We ran GGA-PBEsol on Sr4ZrTi3O12 (Pmmm) (-0.5% biaxial strain in the (010) plane) and found that its electron effective mass is 0.60 m_e.